Calculated properties

| crystal | symmetry | case | functional | remark | result | expt. |
|---|---|---|---|---|---|---|
| Ni3Co3FeMn | P-4m2 | under biaxial strain of +3.6% in the (001) plane | SCAN | - | average DOS within approximately ±0.2 eV of the Fermi level 0.671 states/eV per atom; degree of spin polarisation around EF -56.49 %; largest local magnetic moment (spin contribution) 3.511 μB | - |
| Al3Ir | R-3m | - | GGA-PBEsol | - | average DOS within approximately ±0.2 eV of the Fermi level 0.397 states/eV per atom | - |
| GeS | R3m | +0.75% biaxial strain in the (0001) plane | PET-OMat-S (machine-learned potential) | - | strain energy Es 0.703 meV per atom; average of the two in-plane principal stresses (tension taken as positive) 0.593 GPa | - |
| TiRuO3 | R-3 | - | r²SCAN | - | volume 10 Å³ per atom | - |
| AlY2InN4 | P-4m2 | uniaxial strain ∥ [100]: +1% | GGA-PBE | - | strain energy Es 0.440 meV per atom; uniaxial normal stress (compression negative) 0.958 GPa | - |
| CoMn2O3 | P-3m1 | - | GGA-PBE | - | heat of formation -1.0 eV per atom | - |
| Ga3P2Sb | P3m1 | - | PBE+D3(BJ) | - | average DOS within approximately ±0.2 eV of the Fermi level 0.027 states/eV per atom | - |
| Bi3Fe3S8 | R-3m | - | MACE-MPA-0 (machine-learned potential) | - | G_Hill 24.91 GPa; polycrystalline Young's modulus (Hill) 64.36 GPa; elastic modulus C11 76.42 GPa; elastic modulus C12 27.01 GPa; elastic modulus C13 40.20 GPa; elastic modulus C33 109.2 GPa | - |
| CaCO3 | Pnma | under biaxial strain of +2% in the (010) plane | GGA-PBE | - | longest C–neighbour distance in the first coordination sphere 1.303 angstrom; strain perpendicular to the (010) plane -1.410 % | - |
| Mo2S2SeTe | P3m1 | +2.4% equibiaxial strain in (0001), other strain components zero | LDA | - | strain energy Es 16.03 meV per atom; average of the two in-plane principal stresses (tension taken as positive) 5.244 GPa | - |
| Ga2In4P3As3 | Cm | - | r²SCAN | - | harmonic average of the effective mass of holes over crystal directions 0.122 mₑ | - |
| Al4P3As | Amm2 | - | GGA-PBE | - | harmonic average of the effective mass of holes over crystal directions 0.315 mₑ | - |
| LiCaHSnO4 | P21 | - | PBE0@PBE | - | calculated energy gap 5.1 eV | - |
| GaIn2Sc2N5 | R3m | - | revPBE | doubtful: it includes the strain energy of another functional's geometry | heat of formation -0.6 eV per atom | - |
| Ca4PSbO | Amm2 | ordered, space group Amm2, 67% unlike pairs | GGA-PBEsol | - | volume 23 Å³ per atom | - |
| SnSi3Ge4 | Amm2 | under biaxial strain of +2.4% in the (001) plane | HSE | - | calculated Eg^dir 0.539 eV | - |
| Cs4As3Cl3 | Cm | -2% biaxial strain in the (001) plane | GGA-PBEsol | - | calculated Eg^dir 0.473 eV | - |
| CoScF5 | Cmcm | - | PBE+U | - | volume 15 Å³ per atom | - |
| FePtCsF5 | Imma | - | PBE+U | - | total magnetic moment per atom 0.0 Bohr magnetons per atom | - |
| PtSnS2Se2 | - | 2D form, uniaxial strain εyy = +2%, y in-plane and ⊥ shortest lattice vector | GGA-PBEsol | - | electron effective mass m* 0.46 mₑ | - |
| SbAlP2 | R3m | - | GGA-PBEsol | - | volume 25 Å³ per atom | - |
| Nb6AlSb | Pm-3 | - | LDA | - | heat of formation -0.2 eV per atom | - |
| SiO2 | P3121 | - | GGA-PBE | - | softest optical mode frequency at q = 0 (negative if unstable) 129.1 cm⁻¹ | - |
| Li2CdMn3O8 | R-3m | -1.5% biaxial strain in the (11-20) plane | GGA-PBE | - | total magnetic moment per atom 0.6 Bohr magnetons per atom | - |
| ZrHf2S6 | - | 2D form | rev-vdW-DF2 | - | calculated Eg^dir 1.218 eV | - |
| 3R-WSe2 | - | - | HSE06@PBE | - | calculated energy gap 1.4 eV | WSe2 (phase not stated): band gap 1.2 eV (layer-type structure) |
| AlInSc2N4 | Pmmm | under 10 GPa | GGA-PBEsol | - | longest Sc–neighbour distance in the first coordination sphere 2.206 angstrom; relative volume variation -4.271 % | - |
| HgPbTe2 | R-3m | - | GGA-PBE | without LO-TO splitting | highest-frequency Γ mode without LO–TO splitting 100 cm⁻¹ | - |
| KS | P-62m | - | GGA-PBEsol | - | volume 30 Å³ per atom | - |
| TiPTe3 | R-3 | - | LDA | doubtful: it includes the strain energy of another functional's geometry | heat of formation -0.3 eV per atom | - |
| GeCuPF | P4/mmm | - | GGA-PBEsol | - | softest optical mode frequency at q = 0 (negative if unstable) -105.6 cm⁻¹ | - |
| InCaRbP2 | P-4m2 | +2.4% equibiaxial strain in (001), other strain components zero | PBEsol+D3(BJ) | - | strain energy Es 7.956 meV per atom; average of the two in-plane principal stresses (tension taken as positive) 1.710 GPa | - |